DFT results

compound, case, method, remark, log10 of the uptake rate on bare Si over that on SiOCH (400 °C)
"bare Si(100), with buckled dimers (p(2×2)) versus methylated amorphous SiO2 (a model of SiOCH), with 2.8 Si-CH3 and 1.4 OH per nm²", "initial uptake of Si2H6 with no inhibitor, precursor at 10 Pa", transition-state theory on optB88-vdW//r2SCAN+rVV10 (no better than guessing on published processes), "r2SCAN+rVV10 missed its lab check on sticking probabilities; first steps on ideal surfaces, not a film's selectivity; one patch of a glass that a learned potential made; the slab may have a lower form; this approach missed its lab check on selectivity", 9.8